When Cu5(BO3)Se (R32) is calculated with r2SCAN+rVV10, the ρ_calc is 6.17 g cm⁻³, the E_hull (compound itself excluded from the hull) is 271 meV per atom, the cohesive energy is 4.50 eV atom⁻¹ and the DOS at the Fermi level is 0.49 per eV per atom.
We ran PBEsol on FeCoAl4 (P4/mmm) and found that its cell volume per atom is 12.5 Å^3/atom.
We ran G0W0 with the Bethe-Salpeter equation (from r2SCAN) on monoclinic LiBC₂O₆ (C2) (remark: estimated for the indirect exciton, with the direct one at 6.61 eV) and found that its calculated G0W0+BSE optical gap is 6.13 eV.
We ran r2SCAN on tetragonal Sr₂Al₂TiO₇ (strontium aluminum titanium oxide) (P-42₁m) and found that its modulus of elasticity in shear is 44 GPa and its modulus of elasticity in tension is 114 GPa.
We ran the RPA on formation and cohesion (on r2SCAN's orbitals) on monoclinic YZrNi₂Si₂ (yttrium zirconium nickel silicide) (P2₁/m) (remark: from hcp Zr) and found that its energy of formation from the elements within the RPA is -0.82 eV atom⁻¹.
We ran r2SCAN+rVV10 on Hg3Cd4Te6I2 (Cm) and found that its calculated lowest direct bandgap is 1.17 eV.
When HgZnAs4 (P1) is calculated with r2SCAN+rVV10, the ρ_calc is 6.29 g cm⁻³, the E_hull (compound itself excluded from the hull) is 38 meV per atom and the cohesive energy is 2.51 eV atom⁻¹.
We ran r2SCAN+rVV10 on monoclinic Cu₃WSe₅ (copper tungsten selenide) (Cm) and found that its cell volume per atom is 20.4 Å^3/atom.